Calculated properties

1. the gas-phase oxidative addition Cu(hfac) + SiH4 → CuH(SiH3)(hfac), hfac: hexafluoroacetylacetonate: ωB97X-D3(BJ) (remark: a species has a lower, rearranged form; a species is a high-lying triplet, not what would really form) Hirshfeld charge on Cu in the product 0.50 e
2. formation of CuH2(acac) from Cu(acac) and H2 via gas-phase oxidative addition, acac: acetylacetonate: ωB97X-D3(BJ) (remark: a species has a lower, rearranged form; a species is a high-lying triplet, not what would really form) Hirshfeld charge on Cu in the product 0.53 e
3. the gas-phase insertion CuCl + SiCl2 → Cu(SiCl3): ωB97X-D3(BJ) Hirshfeld charge on Cu in the product 0.30 e, Hirshfeld charge on Si in the product 0.11 e
4. CuCl + NH3 → CuH(NH2)Cl (gas phase, oxidative addition): ωB97X-D3(BJ) (remark: a species has a lower, rearranged form; a species is a high-lying triplet, not what would really form) Hirshfeld charge on Cu in the product 0.46 e